Computed values

SevenNet-l3i5 (machine-learned potential) gives CaLaYAg (No. 99) a lowest zone-center optical phonon frequency (negative if imaginary) of 49.49 1/cm.
SevenNet-0 (machine-learned potential) predicts that V3Cr2 (I4/mmm) has a lowest zone-center optical phonon frequency (negative if imaginary) of -43.48 1/cm.
rVV10 gives ScBiSb2Se6 (Cm) a lowest zone-center optical phonon frequency (negative if imaginary) of 43.69 1/cm.
PET-OMat-S (machine-learned potential) predicts that HfPdNi (No. 107) has a lowest zone-center optical phonon frequency (negative if imaginary) of 130.1 1/cm.
PBEsol gives HfMoO4 (No. 141) a lowest zone-center optical phonon frequency (negative if imaginary) of -87.35 1/cm.
MACE-MPA-0 (machine-learned potential) gives Sc3PtZn3Si2 (No. 189) a lowest zone-center optical phonon frequency (negative if imaginary) of 89.69 1/cm.
PBEsol gives Ga4BAs4Sb (No. 160) a lowest zone-center optical phonon frequency (negative if imaginary) of 37.54 1/cm.
r²SCAN predicts that RuIr2Co (P4/mmm) (remark: doubtful) has a lowest zone-center optical phonon frequency (negative if imaginary) of 110.7 1/cm.
MACE-MPA-0 (machine-learned potential) gives Ba3IrO6 (No. 12) (remark: not the ground state) a lowest zone-center optical phonon frequency (negative if imaginary) of 65.92 1/cm.
PET-OMAD-S (machine-learned potential) gives ZrAg2In (Fm-3m) a lowest zone-center optical phonon frequency (negative if imaginary) of 110.2 1/cm.
SevenNet-0 (machine-learned potential) gives Rb2AsOF5 (No. 107) a lowest zone-center optical phonon frequency (negative if imaginary) of 17.42 1/cm.
PET-MAD-S 1.6 (machine-learned potential) gives Ca4BiTe2I (No. 139) a lowest zone-center optical phonon frequency (negative if imaginary) of 50.91 1/cm.